* AlPaGeO6 (space group P-31c): r2SCAN calculated band gap E$_g$ 3.13 eV